At the DFT (PBEsol) level, rhombohedral Zn₄CdSe₄Te (R3m) (-0.8% biaxial strain in the (11-20) plane) shows a lowest Γ-point phonon frequency excluding acoustic modes (imaginary reported as negative) of 23.61 cm⁻¹.